Calculated properties

Formula  System  Functional  Shortest bond from adsorbate C to surface Co [Å]  Largest C-H bond length change, adsorbed minus free molecule [Å]  Largest C-N bond length change, adsorbed minus free molecule [Å]
1,3-dimethylimidazol-2-ylidene adsorbed on bare Co(0001)  coverage 1.19 per nm², intact  r2SCAN+rVV10  1.96  0.017  0.012